DFT results

With DFT-HSE06, we obtain for a nearest-neighbor Ti_Hf–Ba_Hf pair in monoclinic HfO₂ (charge -3, spin 1/2, about C1 symmetry, nucleus: Hf with 7 O at 2.06 to 2.21 Å, 3.2 Å from the atom with the most spin) (remark: hardly checked against measurements for such a metal; the isotropic part lacks core polarization) an isotropic ¹⁷⁷Hf hyperfine coupling a of 16.3 MHz and an axial ¹⁷⁷Hf hyperfine coupling b (A∥ = a + 2b) of 0.30 MHz.